Simulation summary

Q: What does B3LYP give for a neutral Na vacancy in K3NaZn2Sn2 in Pm (32-atom cell) (remark: doubtful: the k-mesh, or the interpolation on it, may be too coarse)?
A: The theoretical widest gap near the Fermi level is 0.447 eV, the theoretical gap between filled and empty levels is 0.447 eV and the net spin moment of the cell is 1 μB.

Q: What does DFT-HSE06 give for tin incorporated on the arsenic sublattice (Sn_As) (9-fold site) in monoclinic Cu2Rb3CsAs2 in Pm, #6 (25% Sn)?
A: The theoretical widest gap near the Fermi level is 0.646 eV, the theoretical gap between filled and empty levels is 0.646 eV, the net spin moment of the cell is 1 μB and the largest spin moment on one atom is 0.168 μB.

Task: estimate the DFT-r2SCAN result for a neutral O vacancy (next to 3 In and 1 Zn) in MgZnIn4O8 in R3m (28-atom cell).
Answer: theoretical widest gap near the Fermi level 0.497 eV and theoretical gap between filled and empty levels 0.497 eV

Task: estimate the HISS result for tetragonal ZrRb2Br6 in I4/m, #87.
Answer: theoretical widest gap near the Fermi level 4.419 eV and theoretical gap between filled and empty levels 4.419 eV